DFT results

formula; symmetry; system; method; result; measured
CoSiZr; Pnma; double counting: fixed, kelvin: 600, wavelength: 633; r2SCAN+DMFT at 600 K with a fixed double counting; "paramagnetic gap from the DMFT optics calculation 0.0 eV; DMFT reflectance at 633 nm 51 %; absorption coefficient at a wavelength of 633 nm from dynamical mean-field theory 58.0 per μm; solar absorptance αs of the smooth metallic surface (DMFT) 47 %; light transmittance τv (metal film, thickness 10 nm, DMFT) 25 %"; -
As2Hg3O8; P21/c; -; r2SCAN with the gap of HSE06, with independent particles; "extinction coefficient k of the film at 193 nm 0.69; film refractive index at 193 nm 2.00"; -
Sr5Zn6; Cmmm; -; r²SCAN; bulk elastic modulus 28 GPa; -
LaPdIn2; Cmcm; -; phonons alone in r2SCAN, at 300 K; "electron λ_mfp (300 K, r2SCAN, any SOC correction applied) 2.7 nm; resistivity due to electron-phonon scattering at 300 K 78.12 μΩ-cm"; -
Ca3Ga2P4; C2/c; -; HSE06; calculated band-gap energy 1.7 eV; -
K2NiP2; Cmcm; plane: (0 0 1), donors: 5, acceptors: 5, bias: 0.3, permittivity: 3.2; HSE06 with spin-orbit coupling; "calculated minimum direct gap minus fundamental gap 0.01 eV; conduction-band density of states mass md* on the n-type side 4.46 m0"; -
Ba5ScO6; C2/m; -; r²SCAN; bulk elastic modulus 84 GPa; -
SbSc3Se2; C2/c; -; r²SCAN; "shear modulus μ 46 GPa; Young's modulus E 116 GPa"; -
Ag2HgSnTe4; I-42m; (001) surface; r2SCAN+rVV10; γ_surf 0.3 J m-2; -
Al2Cu3Ti; P63/mmc; -; r²SCAN; "ρ_calc 6.00 g/cm³; energy above the lowest-energy combination of other phases 43 meV per atom; E_coh 4.20 eV per atom; DOS at the Fermi level 0.50 per eV per atom"; -
BO6Sc3; Pnma; -; a fit to the RPA's screening (on r2SCAN's bands); range-separation parameter μ 1.46 Å⁻¹; -
L12 Fe3Al; Pm-3m; -; r2SCAN, Reuss's bound at 300 K; r2SCAN Reuss-averaged bulk modulus at 300 K 155.6 GPa; Fe3Al (Fm-3m): bulk modulus 136 GPa (298 K, isothermal)
B2CNi2Sc; I4/mmm; -; r²SCAN; "imaginary part of the interband dielectric function averaged over 800–2500 nm 19.1; volume-normalized absorption cross-section of a small spherical particle in water, averaged over λ = 700–1350 nm 5.45 μm² per μm³; volume-normalized absorption cross-section of a small spherical particle in water, averaged over λ = 400–700 nm 16.9 μm² per μm³"; -
AgAl8; I4/mmm; -; r²SCAN; bulk elastic modulus 94 GPa; -
Ruddlesden-Popper Ba2O4Pb; I4/mmm; -; r²SCAN; "shear modulus μ 48 GPa; Young's modulus E 123 GPa"; -
CdI4Li2; I-42m; -; r2SCAN+rVV10; "shear modulus μ 6 GPa; Young's modulus E 15 GPa"; -